crystal, symmetry, system, theory, remark, result
CO2, P6222, at 9 GPa, r2SCAN, doubtful, hole effective mass mh* harmonically averaged over directions 1.609 m_0
Cr2In, No. 139, -, LDA, -, density of states within about 0.2 eV of the Fermi energy 0.935 states/eV per atom; average electron speed at the Fermi level 2.818 10⁵ m/s
Cu2InGaO4, No. 12, -, LDA, -, calculated band gap Eg 0.5 eV
K2ReF4Cl2, P4/mmm, at 1.5 GPa, PBE, -, lattice parameter a 4.232 angstrom; c-axis length 10.19 angstrom; theoretical density 3.745 g cm⁻³; mean NN distance 2.453 angstrom; relative volume change -9.532 %
Pb3Ti2SnO9, No. 8, -, r2SCAN, -, d_min(Pb–first shell) 2.454 angstrom; first-shell Pb bond distance (max.) 2.859 angstrom
MgSc2PbO6, Imm2, -, r2SCAN, -, electron band mass 0.46 m_0
MgCdZnO3, No. 8, -, r2SCAN, -, d_min(Mg–first shell) 1.942 angstrom; first-shell Mg bond distance (max.) 2.020 angstrom
RuIrSi4, No. 166, -0.5% (0001) biaxial strain, PBE, -, density of states within about 0.2 eV of the Fermi energy 0.549 states/eV per atom; strain energy Es 0.277 meV/atom; average in-plane stress (tensile positive) -0.371 GPa